Simulation summary

CuAlSeS (Cc); r²SCAN; splitting of the top two valence bands 0.13 eV